Computed values

[DFT-LDA] parallel-stacked bilayer MoS2 at the midpoint of the sliding path from AbA BcB to AbA CaC, compressive normal stress of 0.5 GPa across the layers, letters run bottom to top, capital letters denote anions (remark: not checked against measurements): stacking energy (enthalpy) relative to AbA BcB = 23.35 meV per unit cell, interlayer distance between facing atomic planes = 2.977 angstrom
[rev-vdW-DF2] parallel-stacked bilayer WS2 at the midpoint of the sliding path from AbA BcB to AbA CaC, compressive normal stress of 4 GPa across the layers, letters run bottom to top, capital letters denote anions (remark: not checked against measurements; sensitive to the choice of valence shells): stacking energy (enthalpy) relative to AbA BcB = 38.14 meV per unit cell, interlayer distance between facing atomic planes = 2.828 angstrom
[r2SCAN+rVV10] a parallel bilayer of WSe2 with its upper layer shifted 5/12 of the cell's long diagonal from AbA AbA stacking, under a vertical pressure of 1 GPa, sites lettered from the bottom, anions in capitals, AbA BcB is at 1/3 (remark: not checked against measurements): stacking energy (enthalpy) relative to AbA BcB = 11.50 meV per unit cell, interlayer distance between facing atomic planes = 3.212 angstrom, electrostatic potential offset between vacuum plateaus (top minus bottom) = -39.9 mV
[r2SCAN+rVV10] parallel bilayer of MoSe2 with its upper layer shifted 1/6 of the cell's long diagonal from AbA AbA stacking, under a vertical pressure of 8 GPa, sites lettered from the bottom, anions in capitals, AbA BcB is at 1/3 (remark: not checked against measurements): stacking energy (enthalpy) relative to AbA BcB = 198.55 meV per unit cell, interlayer distance between facing atomic planes = 3.023 angstrom, electrostatic potential offset between vacuum plateaus (top minus bottom) = -27.4 mV